DFT results

r2SCAN+rVV10 predicts that non-crystalline Si–B–Al–La–O–N (28.1 at.% Si, 4.3 at.% B, 3.9 at.% Al, 2.7 at.% La, 37.8 at.% O and 23.2 at.% N) (remark: a learned potential made the glass) has a harmonic heat capacity (100 K) of 0.209 J/(g K), a harmonic heat capacity (150 K) of 0.344 J/(g K), a harmonic heat capacity (200 K) of 0.463 J/(g K), a harmonic heat capacity (250 K) of 0.564 J/(g K), a harmonic heat capacity (300 K) of 0.650 J/(g K) and a harmonic heat capacity (400 K) of 0.781 J/(g K). r2SCAN+rVV10 predicts that amorphous Zr63Al22Si8Hf7 oxide (remark: a learned potential made the glass) has a harmonic heat capacity (500 K) of 0.583 J/(g K) and a harmonic heat capacity (600 K) of 0.606 J/(g K). r2SCAN+rVV10 gives non-crystalline GeSiSe (atomic ratio Ge:Si:Se = 43:20:37) (remark: a learned potential made the glass) a harmonic heat capacity (100 K) of 0.224 J/(g K), a harmonic heat capacity (150 K) of 0.281 J/(g K), a harmonic heat capacity (200 K) of 0.314 J/(g K), a harmonic heat capacity (250 K) of 0.333 J/(g K), a harmonic heat capacity (300 K) of 0.345 J/(g K) and a harmonic heat capacity (400 K) of 0.358 J/(g K). r2SCAN+rVV10 gives non-crystalline Ta15.9Bi9.6Ti3.8Nb2.5O68.2 (remark: a learned potential made the glass) a harmonic heat capacity (100 K) of 0.137 J/(g K), a harmonic heat capacity (150 K) of 0.194 J/(g K), a harmonic heat capacity (200 K) of 0.239 J/(g K), a harmonic heat capacity (250 K) of 0.272 J/(g K), a harmonic heat capacity (300 K) of 0.296 J/(g K) and a harmonic heat capacity (400 K) of 0.329 J/(g K). r2SCAN+rVV10 predicts that non-crystalline Si19.2Ba11.7Ge4.1B2.6O62.3 (remark: a learned potential made the glass) has a harmonic heat capacity (500 K) of 0.596 J/(g K) and a harmonic heat capacity (600 K) of 0.626 J/(g K). r2SCAN+rVV10 predicts that non-crystalline Y21.8Si15.2O63 (remark: a learned potential made the glass) has a harmonic heat capacity (100 K) of 0.213 J/(g K), a harmonic heat capacity (150 K) of 0.323 J/(g K), a harmonic heat capacity (200 K) of 0.407 J/(g K), a harmonic heat capacity (250 K) of 0.471 J/(g K), a harmonic heat capacity (300 K) of 0.521 J/(g K) and a harmonic heat capacity (400 K) of 0.589 J/(g K). r2SCAN+rVV10 predicts that non-crystalline GeTeS (atomic ratio Ge:Te:S = 48:37:15) (remark: a learned potential made the glass) has a harmonic heat capacity (100 K) of 0.209 J/(g K), a harmonic heat capacity (150 K) of 0.244 J/(g K), a harmonic heat capacity (200 K) of 0.260 J/(g K), a harmonic heat capacity (250 K) of 0.269 J/(g K), a harmonic heat capacity (300 K) of 0.274 J/(g K) and a harmonic heat capacity (400 K) of 0.280 J/(g K). r2SCAN+rVV10 predicts that non-crystalline Si–O–N (34.5 at.% Si, 58.3 at.% O and 7.2 at.% N) (remark: a learned potential made the glass; the cells have voids) has a harmonic heat capacity (500 K) of 0.968 J/(g K) and a harmonic heat capacity (600 K) of 1.04 J/(g K). r2SCAN+rVV10 predicts that non-crystalline Sn19.2Al7.1W6.2O67.5 (remark: a learned potential made the glass) has a harmonic heat capacity (500 K) of 0.464 J/(g K) and a harmonic heat capacity (600 K) of 0.482 J/(g K). r2SCAN+rVV10 gives non-crystalline Al24.3Si6Hf3.7Zr3.4O62.6 (remark: a learned potential made the glass) a harmonic heat capacity (500 K) of 0.745 J/(g K) and a harmonic heat capacity (600 K) of 0.784 J/(g K). r2SCAN+rVV10 predicts that non-crystalline Zn29.9Hf11.3Si2.2O56.7 (remark: a learned potential made the glass) has a harmonic heat capacity (500 K) of 0.457 J/(g K) and a harmonic heat capacity (600 K) of 0.470 J/(g K). r2SCAN predicts that non-crystalline MnBP (atomic ratio Mn:B:P = 60:31:9) (remark: a learned potential made the glass) has a harmonic heat capacity (100 K) of 0.237 J/(g K), a harmonic heat capacity (150 K) of 0.353 J/(g K), a harmonic heat capacity (200 K) of 0.430 J/(g K), a harmonic heat capacity (250 K) of 0.482 J/(g K), a harmonic heat capacity (300 K) of 0.518 J/(g K) and a harmonic heat capacity (400 K) of 0.562 J/(g K). r2SCAN+rVV10 predicts that amorphous Al39La37Mg24 oxide (remark: a learned potential made the glass) has a harmonic heat capacity (500 K) of 0.582 J/(g K) and a harmonic heat capacity (600 K) of 0.603 J/(g K). r2SCAN+rVV10 gives amorphous Si21Se79 (remark: a learned potential made the glass) a harmonic heat capacity (500 K) of 0.352 J/(g K) and a harmonic heat capacity (600 K) of 0.356 J/(g K). r2SCAN+rVV10 gives non-crystalline In22.2Sn8.9Si5.9O63 (remark: a learned potential made the glass) a harmonic heat capacity (500 K) of 0.461 J/(g K) and a harmonic heat capacity (600 K) of 0.477 J/(g K). r2SCAN gives a-CoFeP (atomic ratio Co:Fe:P = 78:6:16) (remark: a learned potential made the glass) a harmonic heat capacity (500 K) of 0.443 J/(g K) and a harmonic heat capacity (600 K) of 0.448 J/(g K).